DFT results

Formula & Case & Method & Remark & Thermochemical threshold energy at 0 K [eV] \\
\hline
gas-phase dissociative electron attachment e⁻ + BCl2(hfac) → BCl(hfac)⁻ + Cl & hfac: hexafluoroacetylacetonato & ωB97M-V//ωB97X-D3(BJ) & not checked against measurements & 0.47 \\
gas-phase dissociative ionization e⁻ + Rh(NMe2) → Rh + NMe2⁺ (rearranged) + 2 e⁻ & - & PBE0-D3(BJ)//ωB97X-D3(BJ) & not checked against measurements; a ground state's spin is unsure; an atom's spin-orbit lowering may be too small & 8.01 \\